amorphous In-Zn oxide (In:Zn = 5:1), Zn atom (neighbours O at 1.87, 1.93, 1.99 and 2.00 Å; nearest metal Zn at 2.92 Å; 2.75 Å from the defect) at interstitial H (charge +1; as a hydroxyl; nearest metals Zn at 2.2 Å, In at 2.5 Å, In at 2.5 Å, Zn at 2.7 Å and In at 2.8 Å)
functional: r²SCAN
remark: such values missed their lab check; a learned potential made the glass
⁶⁷Zn quadrupole coupling constant (C_Q): -20.7 MHz
quadrupole asymmetry parameter η: 0.72

amorphous Ga-Zn-O with Ga:Zn = 1:2, Zn atom (bonded to 3 O and 1 H; to 4 O without the defect; 1.76 Å from the defect) at interstitial H (charge -1; as H on metal; nearest metals Zn at 1.6 Å, Zn at 1.8 Å, Zn at 2.8 Å, Zn at 3.2 Å and Ga at 3.3 Å)
functional: r²SCAN
remark: such values missed their lab check; a learned potential made the glass; usually not the lowest form at this charge; includes a lasting rearrangement of the glass; the sign means little, as η is near 1
⁶⁷Zn quadrupole coupling constant (C_Q): -14.9 MHz
quadrupole asymmetry parameter η: 0.90

amorphous InGaZnO4 of low density (5.24 g/cm³), Zn atom (bonded to 4 O at 1.90 to 2.23 Å), defect-free, quenched sample 4
functional: LAK on r²SCAN geometries
remark: such values missed their lab check; a learned potential made the glass
⁶⁷Zn quadrupole coupling constant (C_Q): 35.3 MHz

amorphous InGaZnO_x (In/Ga/Zn molar ratio 1/1/2), Zn atom (neighbours O at 1.81, 1.89 and 2.21 Å; H at 1.75 Å; nearest metal Ga at 2.73 Å; 1.75 Å from the defect) at an O vacancy holding two H (charge +2; as one H on metal and a hydroxyl; the missing O was bonded to 1 In and 3 Zn; nearest metals Zn at 2.0 Å, Zn at 2.0 Å, In at 2.1 Å, Zn at 2.4 Å and Zn at 3.6 Å)
functional: LAK on r²SCAN geometries
remark: such values missed their lab check; a learned potential made the glass
⁶⁷Zn quadrupole coupling constant (C_Q): -38.3 MHz
quadrupole asymmetry parameter η: 0.78

amorphous InGaZnO_x (In/Ga/Zn molar ratio 1/3/6), Zn atom (bonded to 5 O; to 4 O without the defect; 3.43 Å from the defect) at an O vacancy holding one H (charge -1; as H on metal; the missing O was bonded to 2 Ga and 2 Zn; nearest metals Ga at 1.3 Å, Zn at 1.8 Å, Zn at 2.0 Å, Zn at 3.1 Å and Ga at 3.6 Å)
functional: r²SCAN
remark: such values missed their lab check; a learned potential made the glass; metals trap two of the electrons, and in HSE06 such forms are almost never as stable as charge +1; includes a lasting rearrangement of the glass
⁶⁷Zn quadrupole coupling constant (C_Q): 17.6 MHz
quadrupole asymmetry parameter η: 0.31

amorphous In-Zn-O with In:Zn = 1:3, Zn atom (bonded to 4 O; 3.66 Å from the defect) at an O vacancy holding two H (charge 0; as two H on metals; the missing O was bonded to 3 In and 1 Zn; nearest metals In at 2.1 Å, Zn at 2.1 Å, In at 2.2 Å, In at 2.6 Å and Zn at 2.9 Å)
functional: LAK on r²SCAN geometries
remark: such values missed their lab check; a learned potential made the glass
⁶⁷Zn quadrupole coupling constant (C_Q): -24.8 MHz

amorphous InGaZnO_x (In/Ga/Zn molar ratio 4/2/3), Zn atom (neighbours O at 2.00, 2.02, 2.03 and 2.47 Å; H at 1.66 Å; nearest metal Zn at 3.00 Å; 1.66 Å from the defect) at interstitial H (charge -1; as H on metal; nearest metals Zn at 1.7 Å, In at 2.0 Å, Zn at 2.4 Å, Ga at 3.2 Å and In at 3.2 Å)
functional: r²SCAN
remark: such values missed their lab check; a learned potential made the glass; usually not the lowest form at this charge
⁶⁷Zn quadrupole coupling constant (C_Q): 9.2 MHz
quadrupole asymmetry parameter η: 0.71

amorphous InGaZnO_x (In/Ga/Zn molar ratio 1/1/4), Zn atom (bonded to 4 O; 3.47 Å from the defect) at an O vacancy holding one H (charge -1; as H on metal; the missing O was bonded to 1 In and 3 Zn; nearest metals Ga at 1.5 Å, In at 1.8 Å, Zn at 2.5 Å, Zn at 2.6 Å and Zn at 3.3 Å)
functional: r²SCAN
remark: such values missed their lab check; a learned potential made the glass; metals trap two of the electrons, and in HSE06 such forms are almost never as stable as charge +1; the sign means little, as η is near 1
⁶⁷Zn quadrupole coupling constant (C_Q): 17.1 MHz
quadrupole asymmetry parameter η: 0.92